First-principles data

1. K$_2$Ga$_3$ (I4/mmm, No. 139): r2SCAN meta-GGA bulk modulus K 27 GPa